{"formula": "Cs₂Bi₂MnS₅", "sg": "Pnma, No. 62", "xc": "r²SCAN+rVV10", "net spin moment [Bohr magnetons per atom]": 0.00}
{"formula": "MgBe₃O₄", "sg": "P4̄3m, No. 215", "xc": "DFT (r2SCAN)", "net spin moment [Bohr magnetons per atom]": 0.00}
{"formula": "Cu₃(NH₃)₄Br₄", "sg": "I4/m, No. 87", "xc": "DFT (r2SCAN)", "remark": "the magnetic order is undecided", "net spin moment [Bohr magnetons per atom]": 0.00}
{"formula": "CuWO3F2", "sg": "Cc", "xc": "DFT (r2SCAN)", "net spin moment [Bohr magnetons per atom]": 0.00}